Calculated properties

As2 Nb1 P2 Ta1 (Cm) by DFT-PBEsol -> mean distance from Nb to its 11 nearest neighbours 2.786 Å, mean distance from Ta to its 11 nearest neighbours 2.793 Å